Simulation summary

IrO₂ (iridium oxide) [P4₂/mnm, No. 136], vacancy-mediated Sn diffusion, on Ir's site, paired with a vacancy of Ir | PBEsol on r2SCAN geometries (remark: not checked against measurements; a structure wasn't relaxed in its final electronic state; activation energies built on it missed their lab check) | migration barrier (in all three dimensions): 4.71 eV | top of the highest hop in which the guest moves (above the lowest guest-vacancy pair): 3.10 eV
ZrN [Fm-3m], Be migration by the interstitial mechanism | r2SCAN (remark: not checked against measurements) | migration barrier (in all three dimensions): 1.24 eV | solution energy at the highest saddle (against bulk Be): 6.00 eV
Nb₄N₃ [I4/mmm, No. 139], In diffusing interstitially | optB86b-vdW on r2SCAN geometries (remark: not checked against measurements) | migration barrier (within the (001) plane): 3.02 eV | upper bound on the migration barrier (in all three dimensions): 3.92 eV | solution energy at the highest saddle (against bulk In): 10.32 eV
TiSi₂ (titanium disilicide) [Cmcm, No. 63], Mo diffusing interstitially, axes a < c < b | PBEsol on r2SCAN geometries (remark: not checked against measurements) | migration barrier (along [100]): 2.06 eV | migration barrier (within the (010) plane): 2.06 eV | upper bound on the migration barrier (in all three dimensions): 3.37 eV | solution energy at the highest saddle (against bulk Mo): 6.00 eV
OsAl [Pm-3m], Mn migration by the vacancy mechanism, on Al's site, paired with a vacancy of Al | RPBE on r2SCAN geometries (remark: not checked against measurements; activation energies built on it missed their lab check) | migration barrier (in all three dimensions): 4.54 eV | top of the highest hop in which the guest moves (above the lowest guest-vacancy pair): 4.54 eV
TaN [P-62m], Cd migration by the vacancy mechanism, on Ta's site, paired with a vacancy of Ta | optB86b-vdW on r2SCAN geometries (remark: not checked against measurements; activation energies built on it missed their lab check) | migration barrier (within the (001) plane): 4.67 eV | upper bound on the migration barrier (in all three dimensions): 5.18 eV | top of the highest hop in which the guest moves (above the lowest guest-vacancy pair): 1.15 eV
MoP (molybdenum phosphide) [P6̄m2, No. 187], vacancy-mediated Rh diffusion, on Mo's site, paired with a vacancy of Mo | PBEsol on r2SCAN geometries (remark: not checked against measurements; activation energies built on it missed their lab check) | migration barrier (within the (001) plane): 3.97 eV | upper bound on the migration barrier (in all three dimensions): 5.56 eV | top of the highest hop in which the guest moves (above the lowest guest-vacancy pair): 1.50 eV
Mo₂C (dimolybdenum carbide) [Pbcn, No. 60], vacancy-mediated Sn diffusion, on Mo's site, paired with a vacancy of Mo, axes a < c < b | PBEsol on r2SCAN geometries (remark: not checked against measurements; activation energies built on it missed their lab check) | migration barrier (in all three dimensions): 3.99 eV | top of the highest hop in which the guest moves (above the lowest guest-vacancy pair): 2.28 eV
diffusion of the pair of substitutional Ti and a vacancy on Al sites along the (211) twin boundary in θ-CuAl2 | r2SCAN (remark: not checked against measurements; a lower path may exist) | migration barrier (along [01-1]): 1.40 eV | migration barrier (in the plane, perpendicular to [01-1]): 1.40 eV | migration barrier in the easiest direction minus the bulk's: -0.10 eV | migration barrier in the easiest direction minus the bulk's, plus the segregation energy: -0.37 eV
Zr (zirconium) [P6₃/mmc, No. 194], vacancy-mediated Re diffusion, on Zr's site, paired with a vacancy of Zr | RPBE on r2SCAN geometries (remark: not checked against measurements) | migration barrier (within the (001) plane): 1.02 eV | upper bound on the migration barrier (in all three dimensions): 1.17 eV | top of the highest hop in which the guest moves (above the lowest guest-vacancy pair): 1.02 eV | solute-vacancy binding energy (positive if they attract): 0.29 eV
Ta₂N (ditantalum nitride) [P3̄1m, No. 162], vacancy-mediated Na diffusion, on Ta's site, paired with a vacancy of Ta | PBEsol on r2SCAN geometries (remark: not checked against measurements; activation energies built on it missed their lab check) | migration barrier (within the (001) plane): 4.16 eV | upper bound on the migration barrier (in all three dimensions): 4.58 eV | top of the highest hop in which the guest moves (above the lowest guest-vacancy pair): 1.65 eV
TiTaN2 [I41/amd], Cd migration by the vacancy mechanism, an ordered alloy, on N's site, paired with a vacancy of N | r2SCAN (remark: not checked against measurements; activation energies built on it missed their lab check) | migration barrier (along [010]): 2.45 eV | upper bound on the migration barrier (in all three dimensions): 2.53 eV | top of the highest hop in which the guest moves (above the lowest guest-vacancy pair): 1.57 eV